First-principles data

| crystal | space group | case | method | off-center displacement of La [Å] |
|---|---|---|---|---|
| 3C-SiC | F-43m | La substitutional on Si, zero net charge, N↑ − N↓ = 1 | r2SCAN meta-GGA | 0.19 |